DFT results

an O vacancy holding one H in amorphous In-W-Zn oxide (In:W:Zn = 3:1:2), charge 0, with H bonded to Zn at 1.68 Å, In at 2.04 Å, and 2.61 Å from the nearest O by r2SCAN (remark: a learned potential made the glass) → H Bader charge -0.46 e